formula	symmetry	case	functional	remark	result
CaZnGa3	I4mm	(100) face, 8.3 Å thick film	HSE06	-	near-Fermi-level density of states (DOS, window half-width ≈ 0.2 eV) 0.349 states/eV per atom
MnNi3Ga2	P-3m1	(10-10) surface, 7.0 Å film	HSE06	doubtful: the cells may be in different spin or electronic states, so their differences needn't come from the stated change	near-Fermi-level density of states (DOS, window half-width ≈ 0.2 eV) 0.205 states/eV per atom; spin polarisation of the electronic states near the Fermi level 22.70 %